{"compound": "InGaZnO4 in the amorphous state", "system": "O atom (bonded to 4 In; 2.68 Å from the defect) at interstitial H (charge -1; as H on metal; nearest metals Zn at 1.7 Å, In at 1.8 Å, Zn at 2.8 Å, In at 2.8 Å and Ga at 2.9 Å)", "method": "r²SCAN", "remark": "not checked against measurements; a learned potential made the glass; usually not the lowest form at this charge; without the cell's charged background, about 0.2 eV higher per unit of positive charge; with the core hole its sign may differ", "initial-state O 1s binding-energy shift (relative to its element's mean in the defect-free film) [eV]": -0.31, "initial-state O 1s binding-energy shift (relative to the same atom without the defect) [eV]": -0.31}
{"compound": "amorphous Ga-Zn oxide (Ga:Zn = 1:2)", "system": "O atom (bonded to 1 Ga and 3 Zn; 3.63 Å from the defect) at an O vacancy holding one H (charge -1; as H on metal; the missing O was bonded to 4 Zn; nearest metals Zn at 1.6 Å, Zn at 1.8 Å, Zn at 1.9 Å, Zn at 2.1 Å and Zn at 2.9 Å)", "method": "r²SCAN", "remark": "not checked against measurements; a learned potential made the glass; it may ionize in a larger cell; metals trap two of the electrons, and in HSE06 such forms are almost never as stable as charge +1; without the cell's charged background, about 0.2 eV higher per unit of positive charge; with the core hole its sign may differ", "initial-state O 1s binding-energy shift (relative to its element's mean in the defect-free film) [eV]": 0.25, "initial-state O 1s binding-energy shift (relative to the same atom without the defect) [eV]": -0.23}